DFT results

HgRu(SO<sub>4</sub>)<sub>2</sub> (P-1) by r²SCAN -> hull distance 74 meV per atom, cohesion energy 4.04 eV atom⁻¹, density 4.94 g/cm^3, formation energy per atom including spin-orbit coupling -1.079 eV atom⁻¹
LaIr<sub>4</sub>Ga<sub>6</sub> (P-6m2) by r²SCAN -> Ir–Ga nearest-neighbor distance 2.54 Å, La–Ga nearest-neighbor distance 3.19 Å
Ti<sub>5</sub>Sn<sub>3</sub>Si (P6<sub>3</sub>/mcm) by r²SCAN -> titanium 3d density of states at the Fermi energy per eV per titanium atom 1.02, tin 5s density of states at the Fermi energy per eV per tin atom 0.007, tin 5p density of states at the Fermi energy per eV per tin atom 0.10, silicon 3p density of states at the Fermi energy per eV per silicon atom 0.15
LiPaNSe (R-3m) by r²SCAN -> valence-band hole effective mass within the ab plane 7.2 m0, effective mass of holes in the c direction 20 m0
La<sub>3</sub>RhSi<sub>3</sub> (C2/m) by r²SCAN -> number of electrons in occupied 3p states per Si atom 2.8, barycentre of the filled part of the Si 3p band referenced to the Fermi energy -2.62 eV
YRhIr<sub>2</sub>B<sub>2</sub> (Cmmm) by r²SCAN -> average net Bader charge per Y atom 1.79 e, average net Bader charge per Rh atom -0.41 e, average net Bader charge per Ir atom -0.69 e, average net Bader charge per B atom 0.00 e
SrZnOS (strontium zinc oxysulfide) (P6<sub>3</sub>mc) by r²SCAN+SOC -> magnitude of the valence-band spin splitting 0.00 meV, valence-band spin-splitting coefficient α 0.09 eV Å, conduction band spin-splitting energy 0.00 meV
MgHg2S3 (Imm2) by r²SCAN+rVV10 -> mean atomic volume 24 Å³/atom
UFeH6 (C2/m) by r²SCAN -> saturation magnetization 0.40 T
Ca4Pt3Au (Pmm2) by r²SCAN -> color coordinate L* 75, CIELAB a* 1, b* coordinate in CIELAB colour space -1, chroma C* 1
La2Au4Zn3Ga (P-4m2) by r²SCAN -> G 10.8 GPa, E-modulus 31.4 GPa, Poisson ratio (ν) 0.45, density 10.7 g/cm^3, K 97.0 GPa, universal elastic anisotropy index 24
NaYMgWO<sub>6</sub> (P2<sub>1</sub>) by r²SCAN -> electron band mass 4.00 m0
AlCl4Hg2Tl (P1, triclinic) by r²SCAN+rVV10 shifted to the HSE06 gap -> refractive index n for 589 nm light polarised almost normal to the a–b plane 2.18, principal refractive index at 589 nm (6° from b) 2.43, index of refraction at 589 nm approximately perpendicular to the bc-plane 2.87
Mg<sub>3</sub>PtCu<sub>2</sub> (P-3m1) by r²SCAN (remark: metallic, and in good metals electrons carry most of the heat) -> Pugh's ductility index (B/G) 2.56, longitudinal sound velocity 4.46 km/s, transverse sound velocity 2.26 km/s, v<sub>m</sub> 2.54 km/s, Debye characteristic temperature 304 K, minimum lattice contribution to the thermal conductivity 0.81 W/m·K
ordered Cs<sub>0.25</sub>Rb<sub>0.75</sub>Cl (Pm-3m) by r²SCAN+rVV10 -> hull distance 26 meV per atom, cohesion energy 3.34 eV atom⁻¹, density 2.98 g/cm^3
NpCo2Si2 (I4/mmm) by r²SCAN -> density 9.27 g/cm^3
BiCaF6Na (P3, trigonal) by r²SCAN shifted to the HSE06 gap -> long-wavelength refractive index 1.64, ε<sub>inf</sub> 2.69, optical constant n at 589 nm 1.66, optical birefringence (λ → ∞) 0.008, birefringence (λ = 589 nm) 0.008, constringence 51
HfPdAu (P4/nmm) by r²SCAN -> plasma frequency 4.19 eV, root-mean-square Fermi velocity 6.12 ×10⁵ m/s, figure of merit ρ<sub>0λ</sub> 17.7 ×10⁻¹⁶ Ω m², minimum plasma frequency 3.69 eV, largest principal value of ω<sub>p</sub> 4.42 eV, resistivity scaling figure of merit ρλ for the best axis 15.7 ×10⁻¹⁶ Ω m²
Ba<sub>2</sub>SrGa<sub>2</sub>Al<sub>3</sub> (P6<sub>3</sub>/mmc) by r²SCAN -> absolute value of the nuclear quadrupole coupling constant of strontium 2.51 MHz, highest ν<sub>NQR</sub>(Sr) 0.419 MHz, principal EFG component V<sub>zz</sub> at the Ga site -3.79 ×10²¹ V/m², Ga quadrupolar asymmetry parameter η<sub>Q</sub> 0.00, absolute value of the nuclear quadrupole coupling constant of gallium 15.7 MHz, highest ν<sub>NQR</sub>(Ga) 7.84 MHz
PuBr<sub>2</sub>Cl<sub>5</sub> (C2/m) by r²SCAN+rVV10 -> CB effective mass m<sub>e</sub>* at 20° from the a* direction 45 m0
Pd9In2Te (P4/mmm) by r²SCAN -> mean atomic volume 16 Å³/atom
HfNb4Ir5 (P4/mmm) by r²SCAN -> plasma frequency 6.86 eV, root-mean-square Fermi velocity 6.33 ×10⁵ m/s, figure of merit ρ<sub>0λ</sub> 7.03 ×10⁻¹⁶ Ω m², minimum plasma frequency 6.33 eV, largest principal value of ω<sub>p</sub> 7.11 eV, resistivity scaling figure of merit ρλ for the best axis 6.34 ×10⁻¹⁶ Ω m²
ScMg<sub>2</sub>Au<sub>6</sub> (C2/c) by r²SCAN -> calculated band gap including spin-orbit coupling 0.00 eV
WFe<sub>4</sub>Al<sub>3</sub> (P4/mmm) by r²SCAN -> D(E<sub>F</sub>) 0.51 per eV per atom